Calculated properties

fluorinated rutile GeO2(110), with 5.6 terminal F and 5.6 bridging F per nm², etch step *GeF2 + HCl(g) → *GeF2-Cl + H (on 1 O) (HCl splitting its H-Cl bond), at a site with one Ge that starts bonded to O at 1.84, O at 1.84, O at 1.86, O at 1.86, F at 1.92 and F at 1.92 Å, 1.07 nm² cell; HSE06-D3(BJ)//r2SCAN+rVV10 (remark: not checked against measurements; other bonds change too; sensitive to the slab's thickness; the product isn't quite the equation's); reaction energy from separated reactants to product: 1.77 eV
reaction Ru(hfac)2(CO)* → Ru(hfac)2* + CO* on Ru(0001), hfac: hexafluoroacetylacetonate; rev-vdW-DF2 (remark: this method puts whole depositions too far uphill); surface reaction energy ΔE, each adsorbate in its own cell: -0.32 eV
NH<sub>3</sub>* + I* → NH<sub>2</sub>* + HI* over the Al-terminated γ-TiAl (110) surface; rev-vdW-DF2 (remark: not checked against measurements); surface reaction energy ΔE, each adsorbate in its own cell: 1.04 eV
Ti(cyclo[CCHCHCHCHCH])(C<sub>6</sub>H<sub>6</sub>)* → Ti(C<sub>6</sub>H<sub>6</sub>)* + cyclo[CCHCHCHCHCH]* on Al-terminated Al<sub>3</sub>Ti(110); r2SCAN+rVV10//rev-vdW-DF2 (remark: this method puts whole depositions too far uphill); surface reaction energy ΔE, each adsorbate in its own cell: -0.42 eV
the reaction TiI* → Ti* + I* on Si/Ti-terminated C54-TiSi2(131) (axes a < b < c); RPBE//rev-vdW-DF2 (remark: this method puts whole depositions too far uphill); surface reaction energy ΔE, each adsorbate in its own cell: 0.69 eV
amorphous Si3N4 with 4.3 NH2 and 4.3 NH per nm², reaction [CH3O3S]* + HfCl4 → Cl* + [CH3O3S]HfCl3 at a full inhibitor layer of methanesulfonic acid (bound by MeSO3H + NH2* → CH3SO3* + NH3; 3.4 per nm²), 1.16 nm² cell; rev-vdW-DF2//r2SCAN+rVV10 (remark: not checked against measurements; its edge-sharing tetrahedra may be unusually reactive; one patch of a glass that a learned potential made; the slab has a lower form); reaction energy from the separated reactants to the adsorbed products: -0.37 eV; reaction energy from the separated reactants to the separated products: 0.40 eV
SiFN(CH<sub>3</sub>)<sub>2</sub>* dissociation to SiN(CH<sub>3</sub>)<sub>2</sub>* + F* over the hexagonal MoSi<sub>2</sub>(10-11) surface with Si termination; r2SCAN+rVV10//rev-vdW-DF2 (remark: not checked against measurements); surface reaction energy ΔE, each adsorbate in its own cell: 0.15 eV
the reaction BHOC(CH3)(CHC(CH3)(O))* → acac* + BH* on Mo(111), acac: acetylacetonate; rev-vdW-DF2 (remark: not checked against measurements); surface reaction energy ΔE, each adsorbate in its own cell: -0.23 eV
OH-terminated amorphous SiO<sub>2</sub> (4.1 OH nm⁻²), reaction O-H* + MoF6 → O-MoF5* + HF at a full inhibitor layer of butylphosphonic acid (bound by BuPO3H2 + OH* → PC4H10O3* + H2O; 3.4 per nm²), less one molecule per cell,, surface cell area 1.45 nm²; rev-vdW-DF2//r2SCAN+rVV10 (remark: not checked against measurements; one patch of a glass that a learned potential made; the separated products may be too high; the slab has a lower form); reaction energy from the separated reactants to the separated products: 0.21 eV
the reaction SiH4* → SiH3* + H* on Si-terminated Mo3Si(110); rev-vdW-DF2 (remark: not checked against measurements); surface reaction energy ΔE, each adsorbate in its own cell: 0.13 eV
otherwise H-covered Si (001)-2×1 surface with +3.0% in-plane lattice strain, reaction Cl* + H* → HCl(g) (recombinative desorption) at the two atoms of one dimer (Si-Cl and Si-H), 2.51 nm² supercell; HSE06-D3(BJ)//r2SCAN+rVV10 with a ωB97M-V cluster correction (remark: not checked against measurements); ΔE<sub>rxn</sub> (separated products): 3.09 eV; reaction energy to the adsorbed products, before desorption: 2.87 eV; energy cost of desorbing the gaseous product from the surface: 0.22 eV
clean Si(001)-2×1, strained by −3.0% in its plane, reaction Ga (second layer) + Si (top layer) → Ga (top layer) + Si (second layer) (direct exchange between the top two layers; the two bonded atoms swap places directly, with no adatom or vacancy to help), 2.22 nm² cell; RPBE//r2SCAN+rVV10 (remark: not checked against measurements); reaction energy: -0.80 eV; ΔE<sub>rxn</sub>, product at the best site found: -0.66 eV